{"compound": "LaO₆ScY₂", "space_group": "Cm", "system": "(010) surface plane, 7.4 Å film", "method": "r²SCAN", "ionization potential [eV]": 4.6}
{"compound": "BNbO₄", "space_group": "F4̄3m", "system": "(110) surface plane, 13.4 Å film", "method": "GGA-PBEsol", "ionization potential [eV]": 6.5}
{"compound": "Al₂As₃B", "space_group": "Imm2", "system": "(010) surface plane, 17.1 Å film", "method": "r²SCAN", "ionization potential [eV]": 4.8}
{"compound": "Br₄Cu₂Zn", "space_group": "I4̄2m", "system": "(101) surface plane, 14.9 Å film", "method": "LDA", "ionization potential [eV]": 5.5}
{"compound": "beta-AgAlO₂", "system": "(100) surface plane, 5.3 Å film", "method": "HSE", "ionization potential [eV]": 6.2}
{"compound": "CoAsTe", "space_group": "P213", "system": "(001) surface, 5.9 Å film", "method": "r²SCAN", "ionization potential [eV]": 4.9}
{"compound": "GaInSSe", "space_group": "Pmn2₁", "system": "(100) surface plane, 3.9 Å film", "method": "r²SCAN", "ionization potential [eV]": 6.0}
{"compound": "AsCuGeS", "space_group": "R3m", "system": "(112̄0) surface plane, 3.8 Å film", "method": "HSE", "ionization potential [eV]": 5.8}
{"compound": "KRhF6", "system": "(11-20) film, about 8 Å thick, with Cl for the outermost F", "method": "GGA-PBEsol", "ionization potential [eV]": 6.7}
{"compound": "AlGa₃InP₅", "space_group": "Cm", "system": "(010) surface plane, 7.8 Å film", "method": "PBEsol+D3(BJ)", "ionization potential [eV]": 5.5}
{"compound": "MgSe₂Sr", "space_group": "R3̄m", "system": "(101̄0) surface plane, 9.5 Å film", "method": "HSE", "remark": "doubtful: the cells may differ in a second way, such as a distortion that only some of them made, so their differences needn't come from the stated change", "ionization potential [eV]": 4.9}
{"compound": "S₂Se₄Zr₃", "system": "neutral sulfur antisite on the selenium site (site 2 of 2) in a sheet, 27-atom cell", "method": "LDA", "ionization potential [eV]": 6.1}
{"compound": "CrLaS₃", "space_group": "Pnma", "system": "(001) surface plane, 13.0 Å film", "method": "r²SCAN", "ionization potential [eV]": 4.8}
{"compound": "SeTe₂", "space_group": "P6₃mc", "system": "2D sheet, 4 layers", "method": "LDA", "remark": "doubtful", "ionization potential [eV]": 5.9}
{"compound": "ScSH", "space_group": "P-6m2", "system": "(11-20) surface, 3.5 Å film", "method": "HSE", "ionization potential [eV]": 6.7}
{"compound": "PtSSe", "space_group": "R3̄m", "system": "2D sheet, 1 layer", "method": "r²SCAN+rVV10", "remark": "doubtful", "ionization potential [eV]": 5.9}
{"compound": "BaHgKSb", "space_group": "F4̄3m", "system": "(110) surface plane, 11.6 Å film", "method": "GGA-PBEsol", "ionization potential [eV]": 2.9}
{"compound": "Mo₃Re₂S₁₀", "space_group": "Cm", "system": "2D sheet, 1 layer", "method": "r²SCAN", "ionization potential [eV]": 4.6}
{"compound": "Al₂InSb₃", "space_group": "C2", "system": "(100) surface plane, 6.7 Å film", "method": "HSE", "ionization potential [eV]": 5.2}
{"compound": "In2S3", "space_group": "R-3c", "system": "(11-20) surface, 13.1 Å film", "method": "TPSS", "ionization potential [eV]": 6.2}
{"compound": "KNaPdSe₂", "space_group": "Cmc2₁", "system": "(110) surface plane, 14.3 Å film", "method": "r²SCAN", "ionization potential [eV]": 3.7}
{"compound": "Cu₂HgS₄Si", "space_group": "I4̄2m", "system": "(100) surface plane, 5.4 Å film", "method": "MGGAC", "ionization potential [eV]": 6.1}
{"compound": "Rb2K2CdP2", "space_group": "R-3m", "system": "(11-20) surface, 14.5 Å film", "method": "HSE", "ionization potential [eV]": 3.0}
{"compound": "Pt₃S₃Se₅V", "space_group": "Cm", "system": "2D sheet, 1 layer", "method": "HSE06+D3(BJ)", "remark": "doubtful: this k-mesh is coarse for a metal", "ionization potential [eV]": 5.8}
{"compound": "Hg3STe2", "space_group": "Cmc21", "system": "(010) surface, 11.5 Å film", "method": "LDA", "ionization potential [eV]": 5.3}
{"compound": "At₂Cs₂ORb₂", "space_group": "I4/mmm", "system": "(100) surface plane, 8.5 Å film", "method": "r²SCAN", "ionization potential [eV]": 2.7}
{"compound": "Pb₃Se₅Sn₂", "space_group": "Immm", "system": "(001) surface plane, 10.7 Å film", "method": "HSE", "ionization potential [eV]": 5.0}
{"compound": "Ca₃CrN₃", "space_group": "Cmcm", "system": "(001) surface plane, 7.5 Å film", "method": "r²SCAN+rVV10", "remark": "doubtful: the cells may be in different spin or electronic states, so their differences needn't come from the stated change", "ionization potential [eV]": 3.2}
{"compound": "AsGaInN", "space_group": "R3m", "system": "(112̄0) surface plane, 9.3 Å film", "method": "TM", "ionization potential [eV]": 4.7}
{"compound": "Be₂MgS₅Zn₂", "space_group": "R3m", "system": "(112̄0) surface plane, 5.5 Å film", "method": "HSE", "ionization potential [eV]": 6.9}
{"compound": "HfSSe₉Sn₄", "space_group": "Cm", "system": "2D sheet, 2 layers", "method": "r²SCAN+D3(BJ)", "remark": "doubtful", "ionization potential [eV]": 6.1}
{"compound": "H₂O₆P₂Zr", "space_group": "P3̄", "system": "2D sheet, 2 layers", "method": "r²SCAN", "ionization potential [eV]": 7.1}